Compound & Space group & System & Method & Remark & Result \\
\hline
BiSbS$_{3}$ & - & nanosheet & PBE+D3(BJ) & doubtful & ionization potential (IP) 6.1 eV \\
Sc$_{2}$TaNbO$_{8}$ & P2 & 1 + 1 superlattice & DFT-r2SCAN & - & electron effective mass m* 1.75 m_0 \\
ZrTiO4 & P21212 & - & DFT-PBEsol & doubtful & directionally averaged hole effective mass (harmonic mean) 1.926 m_0 \\
TiNbRe$_{2}$ & C2/m & - & DFT-r2SCAN & - & average distance from Ti to its 8 nearest neighbors 2.726 Å \\